Computed values

Q: What does HSE06 on r2SCAN geometries give for an O atom (bonded to 1 Ga and 2 Zn; 2.45 Å from the defect) at interstitial H (charge +1; as a hydroxyl; nearest metals Zn at 2.6 Å, In at 2.8 Å, Zn at 2.8 Å, In at 2.9 Å and Ga at 3.0 Å) in amorphous In-Ga-Zn oxide (In:Ga:Zn = 5:1:3) (remark: such values missed their lab check; a learned potential made the glass; includes a lasting rearrangement of the glass)?
A: The quadrupole coupling C_Q of ¹⁷O is 4.63 MHz.

Task: estimate the LAK on r2SCAN geometries result for an O atom (bonded to 2 In and 1 Zn at 1.86 to 2.12 Å) in low-density amorphous InGaZnO4 (5.53 g/cm³) (pristine structure from quench run 3) (remark: such values missed their lab check; a learned potential made the glass).
Answer: quadrupole coupling C_Q of ¹⁷O 3.88 MHz

Q: What does LAK on r2SCAN geometries give for an O atom (bonded to 2 In and 2 Zn at 1.93 to 2.20 Å) in amorphous In-Ga-Zn oxide (In:Ga:Zn = 4:2:3) (defect-free, quenched sample 6) (remark: such values missed their lab check; a learned potential made the glass)?
A: The quadrupole coupling C_Q of ¹⁷O is -1.17 MHz.

Task: estimate the LAK on r2SCAN geometries result for an O atom (bonded to 1 In, 1 Ga and 1 Zn; 3.85 Å from the defect) at interstitial H (charge +1; as a hydroxyl; nearest metals Ga at 2.4 Å, Zn at 2.7 Å, Zn at 2.8 Å, Zn at 2.9 Å and Ga at 3.0 Å) in a-In–Ga–Zn–O with cation ratio In:Ga:Zn = 3:1:1 (remark: such values missed their lab check; a learned potential made the glass).
Answer: quadrupole coupling C_Q of ¹⁷O 3.46 MHz

Q: What does LAK on r2SCAN geometries give for an O atom (bonded to 1 In, 1 Ga and 1 Zn; 3.20 Å from the defect) at interstitial H (charge -1; as a hydroxyl; nearest metals Ga at 2.4 Å, Ga at 2.5 Å, Zn at 2.6 Å, Zn at 2.7 Å and In at 2.8 Å) in amorphous In-Ga-Zn oxide (In:Ga:Zn = 1:3:2) (remark: such values missed their lab check; a learned potential made the glass; metals trap two of the electrons, and in HSE06 such forms are almost never as stable as charge +1)?
A: The quadrupole coupling C_Q of ¹⁷O is 2.98 MHz.

Task: estimate the r2SCAN with semicore states result for an O atom (bonded to 4 In at 2.11 to 2.32 Å) in a-In–Ga–Zn–O with cation ratio In:Ga:Zn = 4:1:1 (pristine structure from quench run 1) (remark: such values missed their lab check; a learned potential made the glass).
Answer: quadrupole coupling C_Q of ¹⁷O 2.58 MHz

Q: What does HSE06 on r2SCAN geometries give for an O atom (bonded to 1 In, 1 Ga and 1 Zn; 3.26 Å from the defect) at interstitial H (charge +1; as a hydroxyl; nearest metals Ga at 2.5 Å, In at 2.7 Å, In at 3.0 Å, In at 3.3 Å and Zn at 3.5 Å) in a-In–Ga–Zn–O with cation ratio In:Ga:Zn = 2:1:1 (remark: such values missed their lab check; a learned potential made the glass)?
A: The quadrupole coupling C_Q of ¹⁷O is 5.03 MHz.

Task: estimate the r²SCAN result for an O atom (bonded to 1 Ga and 2 Zn; 3.11 Å from the defect) at an O vacancy (charge +2; the missing O was bonded to 2 Ga and 1 Zn; nearest metals Zn at 2.2 Å, Ga at 2.3 Å, Ga at 2.6 Å, Zn at 3.3 Å and Zn at 3.5 Å) in a-In–Ga–Zn–O with cation ratio In:Ga:Zn = 1:2:1 (remark: such values missed their lab check; a learned potential made the glass).
Answer: quadrupole coupling C_Q of ¹⁷O 3.94 MHz and field-gradient asymmetry η 0.34